When ordered BaZr0.5Ti0.5Se3 [Pmm2] is calculated with PET-OMat-S (machine-learned potential), the V/N is 28.1 Å3/atom.

When WPt3 [I4/mmm] is calculated with SevenNet-l3i5 (machine-learned potential), the V/N is 15.6 Å3/atom.